SiH$_4$ (I-43m, #217), at 1 GPa by rVV10 → volume 11.0 Å³ per atom
Fe$_3$OsTa$_4$ (P4/mmm, #123) by PET-OMat-S (machine-learned potential) → volume 15.0 Å³ per atom